First-principles data

With AMSET without the carriers' screening of phonons (r²SCAN's bands fitted to HSE06's, with spin-orbit coupling), we obtain for K₄ZnGa₁₂P₁₀ in I-43m (temperature: 600, bands: hse06, carriers: electrons, doping: 19) an electron mobility at 600 K (AMSET) of 82 cm² V⁻¹ s⁻¹, an electron mobility μ_e at 600 K along the second-highest-mobility axis (AMSET) of 82 cm² V⁻¹ s⁻¹, a Fröhlich scattering fraction for electrons in the impurity-free crystal at 600 K of 98 %, an inverse electron lifetime due to polar phonons in the impurity-free crystal at 600 K of 56.6 per ps, an electron drift mobility μ computed using AMSET at a carrier density of 10¹⁹ cm⁻³ and 600 K of 65 cm² V⁻¹ s⁻¹ and an electrical conductivity σ calculated with AMSET for 10¹⁹ cm⁻³ electron doping at 600 K of 104 S/cm.

Calculations on HgSe₃ in C2 (temperature: 600, bands: hse06, carriers: electrons, doping: 19) with AMSET without the carriers' screening of phonons (r²SCAN's bands fitted to HSE06's, with spin-orbit coupling) yield an electron mobility at 600 K (AMSET) of 8 cm² V⁻¹ s⁻¹, an electron mobility μ_e at 600 K along the second-highest-mobility axis (AMSET) of 7 cm² V⁻¹ s⁻¹, a Fröhlich scattering fraction for electrons in the impurity-free crystal at 600 K of 86 %, an inverse electron lifetime due to polar phonons in the impurity-free crystal at 600 K of 167.8 per ps, an electron drift mobility μ computed using AMSET at a carrier density of 10¹⁹ cm⁻³ and 600 K of 7 cm² V⁻¹ s⁻¹ and an electrical conductivity σ calculated with AMSET for 10¹⁹ cm⁻³ electron doping at 600 K of 11 S/cm.

Calculations on PbSnS₂ in P2₁/c (temperature: 600, bands: hse06, carriers: electrons, doping: 19) with AMSET without the carriers' screening of phonons (r²SCAN's bands fitted to HSE06's, with spin-orbit coupling) yield an electron mobility at 600 K (AMSET) of 40 cm² V⁻¹ s⁻¹, an electron mobility μ_e at 600 K along the second-highest-mobility axis (AMSET) of 29 cm² V⁻¹ s⁻¹, a Fröhlich scattering fraction for electrons in the impurity-free crystal at 600 K of 96 %, an inverse electron lifetime due to polar phonons in the impurity-free crystal at 600 K of 123.4 per ps, an electron drift mobility μ computed using AMSET at a carrier density of 10¹⁹ cm⁻³ and 600 K of 37 cm² V⁻¹ s⁻¹ and an electrical conductivity σ calculated with AMSET for 10¹⁹ cm⁻³ electron doping at 600 K of 59 S/cm.

Calculations on SrZn₂As₂ in P-3m1 (temperature: 600, bands: hse06, carriers: electrons, doping: 19) with AMSET without the carriers' screening of phonons (r²SCAN's bands fitted to HSE06's, with spin-orbit coupling) yield an electron mobility at 600 K (AMSET) of 105 cm² V⁻¹ s⁻¹, an electron mobility μ_e at 600 K along the second-highest-mobility axis (AMSET) of 156 cm² V⁻¹ s⁻¹, a Fröhlich scattering fraction for electrons in the impurity-free crystal at 600 K of 89 %, an inverse electron lifetime due to polar phonons in the impurity-free crystal at 600 K of 75.0 per ps, an electron drift mobility μ computed using AMSET at a carrier density of 10¹⁹ cm⁻³ and 600 K of 82 cm² V⁻¹ s⁻¹ and an electrical conductivity σ calculated with AMSET for 10¹⁹ cm⁻³ electron doping at 600 K of 131 S/cm.